| compound | symmetry | theory | result |
|---|---|---|---|
| CaPdSi2 | Cmcm | DFT (r2SCAN) | ε_2^inter(3 eV) 11; ε_2^inter(5 eV) 6.7 |
| RuZn13 | C2/m | DFT (r2SCAN) | ε_2^inter(0.5 eV) 68; ε_2^inter(0.75 eV) 43; ε_2^inter(1 eV) 38; ε_2^inter(1.25 eV) 34; ε_2^inter(1.5 eV) 32; ε_2^inter(2 eV) 30 |
| Sr3La3YTe8 | R-3m | r²SCAN+rVV10 | ε_2^inter(3 eV) 7.1; ε_2^inter(5 eV) 7.7 |
| Ca3Pt2P3 | Cmcm | DFT (r2SCAN) | ε_2^inter(0.5 eV) 3.6; ε_2^inter(0.75 eV) 10; ε_2^inter(1 eV) 12; ε_2^inter(1.25 eV) 12; ε_2^inter(1.5 eV) 8.7; ε_2^inter(2 eV) 8.9 |